Calculated properties

Task: estimate the harmonic transition-state theory on RPBE//rev-vdW-DF2 result for the reaction Ru(dmbd)(CO)3* + O* → Ru(dmbd)(CO)2* + CO2* on Ru(0001) (dmbd: 2,3-dimethylbutadiene) (remark: a ligand is bound by another atom than usual; only an estimate, as no saddle converged).
Answer: log10 of the forward rate coefficient in s⁻¹ per surface site at 200 °C, for unit coverages of the reactants -3.7, log10 of the forward rate coefficient in s⁻¹ per surface site at 300 °C, for unit coverages of the reactants -0.6 and log10 of the forward rate coefficient in s⁻¹ per surface site at 400 °C, for unit coverages of the reactants 1.6

Q: What does harmonic transition-state theory on RPBE//rev-vdW-DF2 give for the decomposition of surface-bound CCHCHCO to surface-bound CCCHCO and hydrogen adatom on Mo(110)?
A: The lg(k_fwd/s⁻¹) at 200 °C is 2.6, the lg(k_fwd/s⁻¹) at 300 °C is 4.5, the lg(k_fwd/s⁻¹) at 400 °C is 5.8 and the log10 of the backward rate constant in site⁻¹ s⁻¹ at 300 °C and unit coverages is 3.8.